DFT results

crystal; symmetry; case; functional; remark; result
Rb2TlInBr4; P2/m; -; evGW@r²SCAN; -; theoretical band gap 5.04 eV
PdCu5; P-62m, hexagonal; constrained to the PdZn5 lattice; r²SCAN; -; "mean distance to the nearest neighbour 2.660 Å; mean distance from the Cu site to its 12 nearest neighbours 2.698 Å"
ordered Cd0.6Zn0.4S0.6Se0.4; R3m, rhombohedral; -; HSE; -; theoretical smallest direct gap 2.159 eV
YAlIn2F8; P-1, triclinic; -; GGA-PBEsol; doubtful; mean electron mass 1.01 electron masses
TaSiC2; P63mc, hexagonal; -; GGA-PBEsol; -; "lowest optical phonon at the zone centre (negative if imaginary) 54.52 cm⁻¹; resistivity from phonons at 300 K (in the basal plane) 43.67 μΩ cm; resistivity from phonons at 300 K (along c) 19.32 μΩ cm; electron-phonon coupling constant λ 0.545; electrons' mean free path at 300 K 4.825 nm"
ordered AlP0.25As0.5Sb0.25; I-42m, tetragonal; -; HSE; without LO-TO splitting; top optical phonon 415 cm⁻¹
antiperovskite Sr3PbO; -; -; HSE; -; lowest optical phonon at the zone centre (negative if imaginary) 70.17 cm⁻¹
HfS2; Fd-3m; -; r²SCAN; -; volume 23.0 Å³ per atom
YAlO3; R-3; -; DD-RSH-CAM; -; theoretical band gap 8.10 eV
SrRh2B2N; I4/mmm, tetragonal; -; GGA-PBEsol; without LO-TO splitting; top optical phonon 1190 cm⁻¹
ordered LuTe0.5S0.5; R-3m, rhombohedral; -; r²SCAN+rVV10+SOC; -; "density of states within about 0.2 eV of the Fermi level 0.318 states/eV per atom; mean Fermi velocity 3.874 10⁵ m/s"
In3Ga2Al2P7; I-4m2; -; HSE; -; theoretical smallest direct gap 2.108 eV